Computed values

## CuSiSO2 [No. 26], at 2 gigapascals
rMS-RPBEl results
remark: doubtful: the k-mesh, or the interpolation on it, may be too coarse
net magnetic moment: 0.08 μB/atom

## Mg2Co3Ga [R-3m], -2% biaxial strain in the (0001) plane
PBEsol+SOC results
net magnetic moment: 0.62 μB/atom

## ZrMn2O6 [No. 162], at 5 gigapascals
r2SCAN meta-GGA results
remark: not the ground state
net magnetic moment: 0.67 μB/atom

## ZrVRu2 [No. 123]
HSE06 hybrid DFT results
net magnetic moment: 0.28 μB/atom

## NiGe2 [Fm-3m], on the lattice of NiSi2
OFR2 results
net magnetic moment: 0.00 μB/atom

## α-cobalt metal [No. 194], uniaxially strained by +1% along [1-100]
PBEsol+SOC results
net magnetic moment: 1.58 μB/atom
experiment: unstrained Co (P63/mmc): saturation moment per atom 1.7 μB (0 K)

## Rh3NiGa2 [No. 164]
r2SCAN meta-GGA results
remark: doubtful: two programs disagree under PBEsol
net magnetic moment: 0.30 μB/atom

## GdScO3 [Pnma], +2% uniaxial strain along [100]
TASK results
net magnetic moment: 1.40 μB/atom

## Sc5Co4Ni [No. 123], under uniaxial strain of +2.4% in the [100] direction, other dimensions fixed
DFT-LDA results
net magnetic moment: 0.05 μB/atom

## MgNiPtZn [No. 216], fixed MgIrPtZn cell
HSE06 hybrid DFT results
remark: doubtful: the cells may be in different spin or electronic states, so their differences needn't come from the stated change
net magnetic moment: 0.15 μB/atom

## L12 FePd3 [No. 221]
r2SCAN+SOC results
net magnetic moment: 1.10 μB/atom
experiment: saturation moment per atom 1.1 μB (Cu3Au type, atomically ordered, low temperature)

## corundum V2O3 [R-3c], -1% biaxial strain in the (11-20) plane
optB88-vdW results
net magnetic moment: 0.44 μB/atom